Calculated properties

formula	case	theory	remark	lower bound on the uptake rate on Cu(111) relative to that on TiO2 at 150 °C, as log10	upper bound on log10 of the uptake-rate ratio, Cu(111) to TiO2, at 150 °C
bare Cu(111) versus amorphous TiO2 with 4.1 OH per nm²	initial uptake of HfCl4 after the inhibitor acetylacetone (enol) (100 Pa; a full layer wherever it stays), precursor at 10 Pa	transition-state theory on optB88-vdW//r²SCAN+rVV10 (no better than guessing on published processes)	r2SCAN+rVV10 missed its lab check on sticking probabilities; first steps on ideal surfaces, not a film's selectivity; one patch of a glass that a learned potential made; the limits are for a further step that takes 1 s or no time; this approach missed its lab check on selectivity; uptake on Cu(111) may be too high	-8.1	0.0